DFT results

With r²SCAN+U+rVV10, we obtain for monoclinic RbMgTiBr₆ [C2/c, #15] an absolute value of the nuclear quadrupole coupling constant of magnesium of 0.516 MHz, a Mg NQR frequency ν_NQR (highest line) of 0.141 MHz, a V_zz at the Ti nucleus of 8.77 ×10²¹ V/m², an EFG asymmetry parameter η at the Ti site of 0.31, an absolute value of the nuclear quadrupole coupling constant of titanium of 52.4 MHz and a Ti NQR frequency ν_NQR (highest line) of 11.1 MHz.

Calculations on tetragonal SrMg₂Ga [P4/nmm, #129] with r²SCAN yield an interband part of Im ε(ω) at a photon energy of 3 eV of 5.4 and an interband part of Im ε(ω) at a photon energy of 5 eV of 2.7.

Calculations on hexagonal Ti₆CoP₂ [P6̄2m, #189] with r²SCAN yield a modulus of elasticity in shear of 93.5 GPa, a Young's modulus of elasticity of 234 GPa, a Poisson's coefficient ν of 0.25, a density of 5.14 g/cm³, a bulk modulus (K) of 156 GPa and a universal elastic anisotropy (A_U) of 0.14.

Calculations on monoclinic U₂Co₆Al₁₉ [C2/m, #12] with r²SCAN yield a largest sphere-integrated spin magnetic moment of 2.38 Bohr magnetons.

With r²SCAN, we obtain for FeB-type YPt a stiffness matrix element C11 of 129 GPa, a stiffness matrix element C12 of 97.3 GPa, a stiffness matrix element C13 of 77.5 GPa, a stiffness matrix element C22 of 157 GPa, a stiffness matrix element C23 of 109 GPa and a stiffness matrix element C33 of 164 GPa.

Calculations on rhombohedral KLi₂VCl₆ [R3̄, #148] with r²SCAN+U+rVV10 yield a closest V–Cl contact distance of 2.40 angstrom, a closest Li–Cl contact distance of 2.48 angstrom and a closest K–Cl contact distance of 3.11 angstrom.

Calculations on tetragonal VMnRu₂ [P4/mmm, #123] with r²SCAN yield a ⟨q_Bader⟩(V) of 1.16 e, a ⟨q_Bader⟩(Mn) of 0.66 e and a ⟨q_Bader⟩(Ru) of -0.91 e.

With r²SCAN, we obtain for cubic NbMn₄Pt [F4̄3m, #216] an interband part of Im ε(ω) at a photon energy of 0.5 eV of 60, an interband part of Im ε(ω) at a photon energy of 0.75 eV of 47, an interband part of Im ε(ω) at a photon energy of 1 eV of 51, an interband part of Im ε(ω) at a photon energy of 1.25 eV of 45, an interband part of Im ε(ω) at a photon energy of 1.5 eV of 38 and an interband part of Im ε(ω) at a photon energy of 2 eV of 33.

Calculations on tetragonal Sc₂Bi [I4/mmm, #139] with r²SCAN yield a real dielectric function ε_1(633 nm) of 7.3 and an imaginary dielectric function ε_2(633 nm) of 9.0.

Calculations on cubic ScNiPdSn [F4̄3m, #216] with r²SCAN yield a modulus of elasticity in shear of 42.6 GPa, a Young's modulus of elasticity of 116 GPa, a Poisson's coefficient ν of 0.36, a density of 8.36 g/cm³, a bulk modulus (K) of 138 GPa and a universal elastic anisotropy (A_U) of 1.3.

Calculations on monoclinic K₂Hg₃Si₂S₈ [C2, #5] with r²SCAN+rVV10 yield an electron band mass of 0.47 m_0.

Calculations on monoclinic CsKSnSeS₂ [C2/m, #12] with r²SCAN+rVV10 yield a B/G of 2.85, a longitudinal speed of sound of 2.64 km s⁻¹, a shear-wave speed c_s of 1.29 km s⁻¹, an average sound velocity of 1.45 km s⁻¹, a Debye temp. of 134 K and a glass limit of κ_lat of 0.28 W m-1 K-1.

Calculations on monoclinic C₇H₄Ag₃O₅P [P2₁/c, #14] with r²SCAN+rVV10 yield a conduction-band density-of-states effective mass of 1.1 m_0, a conduction-band effective DOS at room temperature of 3.1e+19 cm⁻³, an energy distance from the lowest conduction band to the next of 0.00 eV, a hole eff. mass of 4.6 m_0, a hole DOS effective mass of 5.4 m_0 and an effective DOS N_v (T = 300 K) of 3.2e+20 cm⁻³.

With r²SCAN, we obtain for hexagonal Hf₃Ni₂Zn₃ [P6̄2m, #189] (remark: metallic, and in good metals electrons carry most of the heat) a B/G of 3.10, a longitudinal speed of sound of 4.20 km s⁻¹, a shear-wave speed c_s of 1.99 km s⁻¹, an average sound velocity of 2.24 km s⁻¹, a Debye temp. of 264 K and a glass limit of κ_lat of 0.71 W m-1 K-1.

With r²SCAN, we obtain for orthorhombic CeDyS₃ [Pnma, #62] an electron band mass of 0.54 m_0.

With r²SCAN, we obtain for monoclinic V₃Al₇ [C2/m, #12] a number of electrons in occupied 3d states per V atom of 4.1, an occupied V 3d band center relative to the Fermi level of -1.74 eV, a number of electrons in occupied 3p states per Al atom of 2.2 and an occupied Al 3p band center relative to the Fermi level of -4.15 eV.